Ge substituting for P in BaFe2P2O8 (R-3) (1 in 8) was studied in r2SCAN, where its total spin moment per cell equals 33 μ_B.
Within r2SCAN+D3(BJ), a neutral P vacancy in Sr2CuP2O8 (C2/m) (26-atom cell) (remark: not the ground state) is found to have a total spin moment per cell of 3 μ_B and a maximum local spin moment of 0.918 μ_B.
A neutral O vacancy in Ba2Fe2OS2F2 (I4/mmm) (36-atom cell) was studied in HISS, where its total spin moment per cell equals 32 μ_B and its maximum local spin moment equals 3.602 μ_B.
P(Si) in a sheet of silicon carbide (2.78% P-doped) was studied in WC, where its total spin moment per cell equals 0.999 μ_B and its maximum local spin moment equals 0.164 μ_B.
Within LDA, Pb(Bi) in BiF6Tl (R-3) (substituted fraction x = 1/4) is found to have a total spin moment per cell of 0.982 μ_B and a maximum local spin moment of 0.253 μ_B.
Within LDA+U, Fe(Ge) in rhombohedral germanium telluride (12.5% Fe-doped) (remark: doubtful: the run may have ended in a false, metastable or unconverged electronic or spin state) is found to have a total spin moment per cell of 0.000 μ_B and a maximum local spin moment of 0.000 μ_B.
Within TM, H(i)^0 in Cr3GaHfSe8 (R3m) (supercell of 26 atoms) (remark: doubtful: the moment doesn't fit the electron count, so bands are partly filled on this k-mesh) is found to have a total spin moment per cell of 18.03 μ_B and a maximum local spin moment of 3.004 μ_B.
Within r2SCAN+D3(BJ)-ATM, a neutral Rb vacancy (10-fold site) in Rb2P3 (Fmmm) (30-atom cell) (remark: doubtful: the moment doesn't fit the electron count, so bands are partly filled on this k-mesh) is found to have a total spin moment per cell of 0.713 μ_B and a maximum local spin moment of 0.067 μ_B.